Computed values

Compound; Space group; Theory; Magnetic moment [μ_B/atom]
In1 O9 V3; P2_1/m, #11; r2SCAN+U; 0.0
B1 Be2 Li1 O4; Pc, #7; r2SCANh; 0.0
Pd4 Pt8 Sc1 Zr3; I4/mmm, #139; DFT (r2SCAN); 0.0
ZrN (zirconium nitride); P6_3/mmc, #194; r2SCAN+rVV10; 0.0
Zn3SiO5; P21; DFT (r2SCAN); 0.0
Cr3 S8 Tl1 V2; Cm, #8; DFT (r2SCAN); 0.0
YRh3Ga2; Imma; DFT (r2SCAN); 0.0
Ag1 La1 O1 Te1; R-3m, #166; DFT (r2SCAN); 0.0
As1 Ge1 Mo1; Pnma, #62; hybrid DFT (HSE06); 0.0
Cd3 O20 Zn17; Pmm2, #25; PBE0; 0.0
As1 P3 Pb4; P-1, #2; r2SCAN+rVV10; 0.0
TiCl2; P63/mmc; HSE06+D3; 0.0